PtZrS4 (C2/m, No. 12), -1.6% uniaxial deformation along [001] / rVV10 / mh* (harmonic average over directions) 0.983 m₀ / strain-induced change in total energy 1.432 meV atom⁻¹ / σ (uniaxial, tension positive) -1.311 GPa
MgHfSi2O7 (C2), +1.2% biaxial strain in the (010) plane / PBE (remark: doubtful) / mh* (harmonic average over directions) 2.517 m₀
TaLi2OF5 (P3_1, No. 144) / LDA / mh* (harmonic average over directions) 3.210 m₀
Bi2S3, 2D form, -1% in-plane biaxial strain / r²SCAN / mh* (harmonic average over directions) 0.956 m₀ / strain-induced change in total energy 1.900 meV atom⁻¹ / average in-plane stress (tensile positive) -1.034 N/m